Computed values

compound; space group; functional; remark; result
zirconium tin fluoride (ZrSnF₆); P2/c; r²SCAN+rVV10; -; "elastic constant C11 95.9 GPa; elastic constant C12 28.6 GPa; elastic constant C13 58.9 GPa; elastic constant C22 42.3 GPa; elastic constant C23 30.2 GPa; elastic constant C33 170 GPa"
intermetallic ZnSn₄; I4/mmm; r2SCAN; -; "elastic constant C11 67.3 GPa; elastic constant C12 47.2 GPa; elastic constant C13 41.2 GPa; elastic constant C33 79.4 GPa; elastic constant C44 3.2 GPa; elastic constant C66 30.0 GPa"
cesium gadolinium sulfide (CsGdS₂); R3̄m; r²SCAN+rVV10; -; "elastic constant C11 84.9 GPa; elastic constant C12 23.9 GPa; elastic constant C13 26.7 GPa; elastic constant C33 90.3 GPa; elastic constant C44 27.0 GPa; elastic constant C14 10.4 GPa"
intermetallic YPt₄In₆; I4̄2m; r2SCAN; -; "elastic constant C11 195 GPa; elastic constant C12 61.8 GPa; elastic constant C13 69.0 GPa; elastic constant C33 204 GPa; elastic constant C44 49.2 GPa; elastic constant C66 39.1 GPa"
intermetallic MgAl₅; P1; r2SCAN; -; "elastic constant C45 -0.2 GPa; elastic constant C46 1.0 GPa; elastic constant C56 7.2 GPa"
C₁₁H₉ClCuN₉; P2₁/m; r²SCAN+rVV10; -; "elastic constant C11 24.2 GPa; elastic constant C12 12.9 GPa; elastic constant C13 13.5 GPa; elastic constant C22 35.9 GPa; elastic constant C23 20.2 GPa; elastic constant C33 19.7 GPa"
Zr₃C₂S; P6₃/mmc; r2SCAN; -; "elastic constant C11 356 GPa; elastic constant C12 96.4 GPa; elastic constant C13 108 GPa; elastic constant C33 347 GPa; elastic constant C44 139 GPa"
C₁₄H₁₀N₄; P1̄; r²SCAN+rVV10; -; "elastic constant C45 1.7 GPa; elastic constant C46 0.4 GPa; elastic constant C56 -2.8 GPa"
intermetallic Sr₃Ni₂Sn₃; C2/m; r2SCAN; -; elastic constant C46 -2.6 GPa
palladium iridium telluride (Pd₂IrTe₄); C2/m; r2SCAN; elastically unstable; "elastic constant C44 1.8 GPa; elastic constant C55 26.0 GPa; elastic constant C66 20.6 GPa; elastic constant C15 -14.7 GPa; elastic constant C25 1.7 GPa; elastic constant C35 3.0 GPa"
ordered Hg₀.₅Zn₀.₅Te; Cm; r²SCAN+rVV10; -; "elastic constant C11 81.4 GPa; elastic constant C12 27.6 GPa; elastic constant C13 33.6 GPa; elastic constant C22 75.0 GPa; elastic constant C23 37.8 GPa; elastic constant C33 72.6 GPa"
Tm3Ir3Ga8; Immm; r2SCAN; -; "elastic constant C44 60.9 GPa; elastic constant C55 81.4 GPa; elastic constant C66 49.1 GPa"
V₄AlC₂As; P6̄m2; r2SCAN; -; "elastic constant C11 347 GPa; elastic constant C12 95.4 GPa; elastic constant C13 130 GPa; elastic constant C33 340 GPa; elastic constant C44 169 GPa"
Mg₂Zr₃PdPt₂Al; Amm2; r2SCAN; -; "elastic constant C11 155 GPa; elastic constant C12 110 GPa; elastic constant C13 118 GPa; elastic constant C22 195 GPa; elastic constant C23 88.9 GPa; elastic constant C33 180 GPa"
intermetallic Ag₆ZnSn; Amm2; r2SCAN; -; "elastic constant C44 42.0 GPa; elastic constant C55 37.5 GPa; elastic constant C66 36.7 GPa"
yttrium aluminum germanide (YAl₃Ge₃); R3̄; r2SCAN; -; elastic constant C15 -8.6 GPa